First-principles data

HSE06 run on Ag2 Co1 Cu3 Ni6 Sn4 [Cm] (remark: doubtful: it includes the strain energy of another functional's geometry) finished: ΔEf = -0.03 eV atom⁻¹
r2SCAN-L run on Al1 Ca1 Pt2 Sc1 [I-4m2] finished: mean density of states in a window of roughly ±0.2 eV centred on EF = 0.551 states/eV per atom
r2SCAN-L run on Ag1 Ca1 Si2 Zn1 [I-4m2], neutral Si_Zn defect, 25 atoms per supercell finished: mean density of states in a window of roughly ±0.4 eV centred on EF = 0.212 states/eV per atom
PBEsol run on Ra2CaPtO6 [Fm-3m] finished: mean density of states in a window of roughly ±0.4 eV centred on EF = 0.635 states/eV per atom
r2SCAN+rVV10 run on Au1 Pd6 Sn12 [R-3], neutral Au_Sn defect (4-fold site), 38 atoms per supercell finished: mean density of states in a window of roughly ±0.4 eV centred on EF = 0.422 states/eV per atom
LAK run on La4 P1 Pd1 S2 [P2/m] finished: mean density of states in a window of roughly ±0.4 eV centred on EF = 0.614 states/eV per atom
r2SCAN+SOC run on Sc3Hf2ZrN6 [C2/m], (010) surface, 9.5 Å film (remark: doubtful: the k-mesh, or the interpolation on it, may be too coarse) finished: workfunction = 2.81 eV
PBEsol run on Rb2SnZn2Te4 [P-1], neutral Zn vacancy, 27-atom cell finished: average outward breathing displacement of the defect's nearest neighbours = 0.117 angstrom, largest displacement of a host atom = 0.209 angstrom
MACE-MPA-0 (machine-learned potential) run on Be1 Na1 P1 [P-6m2], (11-20) face, 20.1 Å thick finished: surface energy = 1.02 J/m2
r2SCAN+SOC run on Ca2 In3 [Fdd2], Pb_In defect (site 1 of 2), site fraction 1/18 (remark: doubtful: it includes the strain energy of another functional's geometry) finished: substitution energy E_sub = -0.02 eV
HSE06 run on As1 Cd1 Ge1 P1 [C2], In_Ge defect, site fraction 1/10 finished: substitution energy E_sub = 0.58 eV
LDA run on Al1 Co1 Ni1 Pt1 [R3m] (remark: doubtful: it includes the strain energy of another functional's geometry) finished: ΔEf = -0.18 eV atom⁻¹